Calculated properties

HfPtS₄ (hafnium platinum sulfide) (P2/m), ε_[001] = -1.5%, uniaxial
functional: DFT-LDA
volume per atom: 18.9 Å^3/atom

InAlO₃ (indium aluminum oxide) (P6₃/mmc), biaxial ε_∥ = -1.5%, (0001) plane
functional: HSE06@PBE
calculated minimum vertical band gap: 4.506 eV